## gaseous AsH2Et, name: ethylarsine
r2SCAN-D4//ωB97X-D3(BJ) results
remark: this method's mean absolute error is over its lab check's limit
vertical ionisation energy (VIE): 9.27 eV

## gaseous AlH2(OSiMe3), name: dihydrido(trimethylsiloxo)aluminium
ωB97M-V//ωB97X-D3(BJ) results
remark: not checked against measurements
vertical ionisation energy (VIE): 10.04 eV
IP_ad: 9.13 eV
electron affinity E(optimized neutral) − E(optimized anion): 0.11 eV
anion vertical detachment energy: 1.04 eV

## gaseous Mn(allyl)2, name: bis(allyl)manganese
PBE0-D3(BJ)//ωB97X-D3(BJ) results
remark: not checked against measurements; a ground state's spin is unsure
vertical ionisation energy (VIE): 6.25 eV
AIE (cation rearranges): 5.86 eV
electron affinity E(optimized neutral) − E(optimized anion): 0.56 eV
anion vertical detachment energy: 0.83 eV

## gaseous W(CO)2, name: dicarbonyltungsten
PBE0-D3(BJ)//ωB97X-D3(BJ) results
remark: not checked against measurements
vertical ionisation energy (VIE): 7.59 eV
VEA: 1.55 eV
electron affinity E(optimized neutral) − E(optimized anion): 1.60 eV
anion vertical detachment energy: 1.63 eV

## gaseous TiCl3(NCO), name: trichloro(isocyanato)titanium
B2GP-PLYP-D3(BJ)//ωB97X-D3(BJ) results
remark: not checked against measurements
vertical ionisation energy (VIE): 11.46 eV
IP_ad: 11.01 eV
VEA: 2.07 eV
electron affinity E(optimized neutral) − E(optimized anion): 2.68 eV
anion vertical detachment energy: 3.14 eV

## gaseous Ga(NEtMe)3, name: tris(ethylmethylamido)gallium
r2SCAN-D4//ωB97X-D3(BJ) results
remark: this method's mean absolute error is over its lab check's limit
vertical ionisation energy (VIE): 6.79 eV

## gaseous SnCl2(OMe), name: dichloro(methoxo)tin
r2SCAN-D4//ωB97X-D3(BJ) results
remark: not checked against measurements
vertical ionisation energy (VIE): 9.08 eV
IP_ad: 8.42 eV
VEA: 2.80 eV
electron affinity E(optimized neutral) − E(optimized anion): 3.65 eV
anion vertical detachment energy: 4.14 eV

## gaseous ZnCl(OMe), name: chloro(methoxo)zinc
CCSD(T)//ωB97X-D3(BJ) results
remark: not checked against measurements
vertical ionisation energy (VIE): 10.27 eV
IP_ad: 9.90 eV
electron affinity E(optimized neutral) − E(optimized anion): 0.72 eV
anion vertical detachment energy: 2.10 eV

## gaseous ZrCpCl, name: chloro(cyclopentadienyl)zirconium
CCSD(T)//ωB97X-D3(BJ) results
remark: not checked against measurements
vertical ionisation energy (VIE): 6.42 eV
IP_ad: 6.39 eV
VEA: 0.70 eV

## gaseous PCl2(NCO), name: dichloro(isocyanato)phosphine
r2SCAN-D4//ωB97X-D3(BJ) results
remark: not checked against measurements
vertical ionisation energy (VIE): 9.86 eV
IP_ad: 9.26 eV
electron affinity E(optimized neutral) − E(optimized anion): 1.60 eV
anion vertical detachment energy: 3.54 eV

## gaseous Nb(NH2)3, name: triamidoniobium
CCSD(T)//ωB97X-D3(BJ) results
remark: not checked against measurements
vertical ionisation energy (VIE): 6.48 eV
IP_ad: 5.75 eV

## gaseous Mo(NtBu)2F2, name: bis(tert-butylimido)difluoromolybdenum
r2SCAN-D4//ωB97X-D3(BJ) results
remark: not checked against measurements
vertical ionisation energy (VIE): 8.54 eV
IP_ad: 7.86 eV
VEA: 0.09 eV
electron affinity E(optimized neutral) − E(optimized anion): 1.05 eV
anion vertical detachment energy: 1.68 eV

## gaseous As(NCO)3, name: tris(isocyanato)arsine
ωB97M-V//ωB97X-D3(BJ) results
remark: not checked against measurements
vertical ionisation energy (VIE): 10.59 eV
IP_ad: 9.94 eV
electron affinity E(optimized neutral) − E(optimized anion): 1.65 eV
anion vertical detachment energy: 3.93 eV

## gaseous SiFBr2, name: dibromofluorosilyl radical
PBE0-D3(BJ)//ωB97X-D3(BJ) results
remark: not checked against measurements
vertical ionisation energy (VIE): 9.19 eV
VEA: 1.92 eV
electron affinity E(optimized neutral) − E(optimized anion): 2.85 eV
anion vertical detachment energy: 3.61 eV

## gaseous ReH3, name: rhenium trihydride
B2GP-PLYP-D3(BJ)//ωB97X-D3(BJ) results
remark: not checked against measurements; a ground state's spin is unsure; spin-contaminated
vertical ionisation energy (VIE): 8.98 eV

## gaseous Ti(C5Me5)(OMe)3, name: trimethoxo(pentamethylcyclopentadienyl)titanium
r2SCAN-D4//ωB97X-D3(BJ) results
remark: not checked against measurements
vertical ionisation energy (VIE): 7.37 eV
IP_ad: 6.78 eV
electron affinity E(optimized neutral) − E(optimized anion): 0.18 eV
anion vertical detachment energy: 0.62 eV